Cd$_5$Te$_4$Se (space group P3m1), neutral selenium vacancy (V$_\text{Se}$), Se-rich growth conditions
functional: r²SCAN+rVV10
defect formation enthalpy ΔH$_f$: 2.97 eV

GaCo$_5$Y$_{12}$ (space group Immm), neutral yttrium vacancy (V$_\text{Y}$), Y-rich growth conditions
functional: r²SCAN
defect formation enthalpy ΔH$_f$: 2.28 eV

IrSc$_2$O$_6$ (space group P4$_2$/mnm), neutral oxygen vacancy (V$_\text{O}$), O-rich growth conditions
functional: r²SCAN
defect formation enthalpy ΔH$_f$: 2.81 eV

CoCs$_2$SiO$_4$ (space group Cmc2$_1$), neutral oxygen vacancy (V$_\text{O}$), O-rich growth conditions
functional: r²SCAN+U
defect formation enthalpy ΔH$_f$: 5.60 eV

Ga$_4$ZnMn$_5$ (space group P4/mmm), neutral manganese vacancy (V$_\text{Mn}$), Mn-rich growth conditions
functional: r²SCAN
defect formation enthalpy ΔH$_f$: 0.86 eV

Bi$_2$SbTe$_3$ (space group P$\bar{3}$m1), neutral tellurium vacancy (V$_\text{Te}$), Te-rich growth conditions
functional: r²SCAN+rVV10
defect formation enthalpy ΔH$_f$: 1.77 eV

ErZrN2 (space group R-3m), neutral N vacancy, N-rich
functional: r²SCAN
defect formation enthalpy ΔH$_f$: 4.38 eV

LaPdHg (space group P-62m), neutral La vacancy, La-rich
functional: r²SCAN
defect formation enthalpy ΔH$_f$: 3.09 eV

NdNiGe3 (space group Cmmm), neutral Ni vacancy, Ni-rich
functional: r²SCAN
defect formation enthalpy ΔH$_f$: 1.21 eV

BaPtAl6 (space group Imm2), neutral Ba vacancy, Ba-rich
functional: r²SCAN
defect formation enthalpy ΔH$_f$: 3.10 eV

PdTaCu$_2$Te$_4$ (space group P$\bar{4}$2m), neutral tellurium vacancy (V$_\text{Te}$), Te-rich growth conditions
functional: r²SCAN+rVV10
defect formation enthalpy ΔH$_f$: 3.08 eV

Re$_2$MnBa$_4$O$_{12}$ (space group R$\bar{3}$m), neutral oxygen vacancy (V$_\text{O}$), O-rich growth conditions
functional: r²SCAN
defect formation enthalpy ΔH$_f$: 3.94 eV

TiLi$_2$N$_2$ (space group P$\bar{3}$m1), neutral nitrogen vacancy (V$_\text{N}$), N-rich growth conditions
functional: r²SCAN
defect formation enthalpy ΔH$_f$: 3.12 eV

AuRb$_4$I$_3$ (space group Cmmm), neutral iodine vacancy (V$_\text{I}$), I-rich growth conditions
functional: r²SCANh
defect formation enthalpy ΔH$_f$: 3.74 eV

Bi$_6$Sr$_4$O$_{19}$ (space group I23), neutral bismuth vacancy (V$_\text{Bi}$), Bi-rich growth conditions
functional: r²SCAN
defect formation enthalpy ΔH$_f$: 7.43 eV

Zn$_2$CaN$_2$ (space group P$\bar{3}$m1), neutral nitrogen vacancy (V$_\text{N}$), N-rich growth conditions
functional: r²SCAN
defect formation enthalpy ΔH$_f$: 2.25 eV

Ti$_2$ZrO$_6$ (space group P4$_2$/mnm), neutral zirconium vacancy (V$_\text{Zr}$), Zr-rich growth conditions
functional: r²SCAN
defect formation enthalpy ΔH$_f$: 14.46 eV

Sn$_2$In$_2$CuAgS$_8$ (space group Imm2), neutral indium vacancy (V$_\text{In}$), In-rich growth conditions
functional: r²SCAN
defect formation enthalpy ΔH$_f$: 4.50 eV

alpha-tin monosulfide, neutral sulfur vacancy (V$_\text{S}$), S-rich growth conditions
functional: r²SCAN+rVV10
defect formation enthalpy ΔH$_f$: 2.49 eV

Zn$_4$CdSe$_5$ (space group I$\bar{4}$), neutral selenium vacancy (V$_\text{Se}$), Se-rich growth conditions
functional: r²SCAN+rVV10
defect formation enthalpy ΔH$_f$: 3.44 eV

Ti$_4$Ca$_4$O$_{11}$ (space group P1), neutral oxygen vacancy (V$_\text{O}$), O-rich growth conditions
functional: r²SCAN+U
defect formation enthalpy ΔH$_f$: 4.95 eV

Ir$_3$Y$_5$ (space group P4/ncc), neutral iridium vacancy (V$_\text{Ir}$), Ir-rich growth conditions
functional: r²SCAN
defect formation enthalpy ΔH$_f$: 2.28 eV

Mg$_3$Sb$_2$ (magnesium antimonide) (space group Ia$\bar{3}$), neutral magnesium vacancy (V$_\text{Mg}$), Mg-rich growth conditions
functional: r²SCAN+rVV10
defect formation enthalpy ΔH$_f$: 2.93 eV

Pt$_5$MnGe (space group P4/mmm), neutral manganese vacancy (V$_\text{Mn}$), Mn-rich growth conditions
functional: r²SCAN
defect formation enthalpy ΔH$_f$: 3.35 eV